DFT results

Formula & Symmetry & Case & Functional & Remark & Result \\
\hline
amorphous Ta$_{2}$O$_{5}$ with a surface OH density of 4.7 nm⁻² & - & Zr atom (in C6H18N3Zr; bonded to 3 N, and to 2 O of the surface) of the adsorbed product of the step O-H* + Zr(NMe2)4 → O-Zr(NMe2)3* + HNMe2, coverage = 0.79/nm2 & r2SCAN on r2SCAN+rVV10 geometries & one small patch, and a learned potential made the glass; the surface is metastable, as it has a lower form; the product may have lower forms & Zr Bader charge (ground state) 2.41 e; Zr Bader charge (core-hole state, incl. hole charge) 2.35 e; increase in the adsorbate's Bader electron population with the core hole (an overestimate of the charge transfer) 0.28 \\
($\bar{1}$11)-oriented monoclinic ZrO$_{2}$ after surface hydroxylation (4.5 × 10¹⁴ OH/cm² in bridging sites) & - & surface Zr atom (bonded to 6 O, and to N of the adsorbate; 1.5 Å below the adsorbate-free surface's top heavy atom) beside the adsorbed product of the step O-Hf(NMe2)3* + H2O → O-Hf(NMe2)2(OH)* + HNMe2 (earlier: Hf(NMe2)4 binds at O-H and loses NMe2 as HNMe2), coverage = 0.75/nm2 & r2SCAN on r2SCAN+rVV10 geometries & the product may have lower forms & Zr Bader charge (ground state) 2.65 e; Zr Bader charge (core-hole state, incl. hole charge) 2.68 e \\
RhAl & Pm-3m & Zr migration by the vacancy mechanism, on Rh's site, paired with a vacancy of Rh & r2SCAN meta-GGA & - & Bader charge on Zr in the most stable configuration 1.14 e; local magnetic moment on Zr in the most stable configuration 0 Bohr magnetons; relaxation volume in the lowest-energy state 7.7 Å3; shortest Zr–Al interatomic distance in the most stable configuration 2.73 Å; shortest Zr–Rh interatomic distance in the most stable configuration 2.92 Å \\
Ni$_{3}$Si & Pm$\bar{3}$m, cubic & Zr$_{Ni}$ & r2SCAN meta-GGA & - & net Bader charge of zirconium 1.50 e; magnetic moment on the Zr atom 0 Bohr magnetons; Ω$_{rel}$ 13.8 Å3; closest Zr-Ni contact 2.53 Å; closest Zr-Si contact 2.69 Å \\
NbC & Fm$\bar{3}$m, cubic & Zr$_{Nb}$ & r2SCAN meta-GGA & - & net Bader charge of zirconium 1.97 e; magnetic moment on the Zr atom 0 Bohr magnetons; Ω$_{rel}$ 3.1 Å3; closest Zr-C contact 2.27 Å \\
HfZrO4 & Pc & N on O's site next to Y on Hf's site, polar orthorhombic phase, Hf and Zr in alternate (001) planes, charge 0, on the O site with 2 Zr at 2.04 to 2.16 Å and 1 Hf at 2.13 Å & r2SCAN meta-GGA & - & Bader charge on a single Zr atom at 2.8 Å from the defect centre 2.62 e; Bader charge on a single Hf atom at 3.1 Å from the defect centre 2.64 e; Bader charge on a single O atom at 3.1 Å from the defect centre -1.36 e; Bader charge on a single O atom at 3.3 Å from the defect centre -1.32 e; Bader charge on a single O atom at 3.5 Å from the defect centre -1.34 e; Bader charge on a single O atom at 3.8 Å from the defect centre -1.32 e \\
hydroxylated hexagonal La2O3(0001), with 10.0 OH per nm² & - & Zr atom (in C4H13N2OZr; bonded to 2 N and O, and to 3 O of the surface) of the adsorbed product of the step O-Zr(NMe2)3* + H2O → O-Zr(NMe2)2(OH)* + HNMe2 (earlier: Zr(NMe2)4 binds at O-H and loses NMe2 as HNMe2), coverage 0.83 per nm² & r2SCAN on r2SCAN+rVV10 geometries & one of several forms of this termination; the surface is metastable, as it has a lower form; the product may have lower forms; a little less sure, as it converged slowly & Zr Bader charge (core-hole state, incl. hole charge) 2.55 e; increase in the adsorbate's Bader electron population with the core hole (an overestimate of the charge transfer) 0.40 \\
monoclinic HfO2 & P21/c & W on Hf's site next to Zr on Hf's site, charge +2, atom: Zr with 7 O at 2.04 to 2.28 Å, part of the defect & r2SCAN meta-GGA & - & net Bader charge on Zr in the ground state 2.67 e \\
HfN & Fm-3m & Zr migration by the vacancy mechanism, on Hf's site, paired with a vacancy of Hf & r2SCAN meta-GGA & - & Q$_{B}$(Zr, TS) from Bader charge analysis 1.87 e; m_Zr at the TS 0 Bohr magnetons; relaxation volume ΔV$_{rel}$ at the transition state 4.4 Å3; shortest Zr-N interatomic distance at the saddle point 2.02 Å \\
MoC & P$\bar{6}$m2, hexagonal & Zr$_{Mo}$ & r2SCAN meta-GGA & - & net Bader charge of zirconium 1.82 e; magnetic moment on the Zr atom 0 Bohr magnetons; Ω$_{rel}$ 5.4 Å3; closest Zr-C contact 2.28 Å; closest Zr-Mo contact 2.83 Å \\
beta-Ga$_{2}$O$_{3}$ & - & Al$_{Ga}$-Zr$_{Ga}$, charge +1, on the Ga site with 6 O at 1.94 to 2.07 Å, atom: Zr with 6 O at 2.02 to 2.20 Å, part of the defect & r2SCAN meta-GGA & - & net Bader charge on Zr in the ground state 2.67 e \\